formula, space group, method, field gradient Vzz (Sr) [×10²¹ V/m²], field gradient's asymmetry (Sr), quadrupole coupling size (Sr) [MHz], highest NQR line (Sr) [MHz]
SrAg6Sn6, Immm, r2SCAN, -0.52, 0.43, 3.84, 0.631